| crystal | space group | system | theory | result | lab value |
|---|---|---|---|---|---|
| fluorite-type LaH2 | Fm-3m | +3% biaxial strain in the (110) plane | DFT (r2SCAN) | ρ_calc 4.927 g/cm3; mean nearest-neighbor separation 2.474 Å; shortest center-to-vertex distance in the La coordination polyhedron 2.474 Å; longest La–X distance (X = first-shell neighbor) 2.508 Å; lattice strain Δd/d_0 of the (110) planes -1.569 % | unstrained LaH2 (fcc, Fm-3m): density 5.14 g/cm³ |
| Mo1 Ni2 V5 | P-4m2 | - | DFT (PBEsol) | ρ_calc 7.722 g/cm3; mean nearest-neighbor separation 2.375 Å; cell parameter a 4.639 Å; lattice constant c 4.676 Å; average bond length from V to its 14 closest atoms 2.702 Å; average bond length from Mo to its 14 closest atoms 2.710 Å | - |
| PdPtS4Cl4 | P-1 | - | r2SCAN+D3(BJ) | ρ_calc 4.582 g/cm3; mean nearest-neighbor separation 2.217 Å; cell parameter a 5.642 Å; cell length b 5.642 Å; lattice constant c 6.934 Å; average bond length from Pt to its 6 closest atoms 2.374 Å | - |
| WIr2Cu | I4/mmm | - | DFT (r2SCAN) | ρ_calc 18.78 g/cm3; mean nearest-neighbor separation 2.675 Å; cell parameter a 3.913 Å; lattice constant c 7.298 Å; average of the 12 shortest interatomic distances from the Ir site 2.706 Å | - |
| As6 Ga4 In3 Sb1 | Cm | - | DFT (r2SCAN) | ρ_calc 5.465 g/cm3; mean nearest-neighbor separation 2.514 Å; cell parameter a 18.33 Å; cell length b 4.177 Å; lattice constant c 10.22 Å; conventional unit-cell parameter β 111.9 ° | - |
| Rb4Pd2As3P | Pm | - | DFT (r2SCAN) | ρ_calc 4.417 g/cm3; mean nearest-neighbor separation 2.803 Å; cell parameter a 6.739 Å; cell length b 6.151 Å; lattice constant c 8.054 Å; conventional unit-cell parameter β 114.1 ° | - |
| Hf2 P2 Se1 Te1 | Imm2 | - | DFT (r2SCAN) | ρ_calc 8.640 g/cm3; mean nearest-neighbor separation 2.646 Å; cell parameter a 3.586 Å; cell length b 5.125 Å; lattice constant c 13.08 Å; average of the 9 shortest interatomic distances from the Hf site 2.829 Å | - |
| Cl1 In1 S1 | P21/m | - | HSE06+D3 | ρ_calc 3.583 g/cm3; mean nearest-neighbor separation 2.372 Å; cell parameter a 5.472 Å; cell length b 3.977 Å; lattice constant c 7.782 Å; conventional unit-cell parameter β 93.58 ° | - |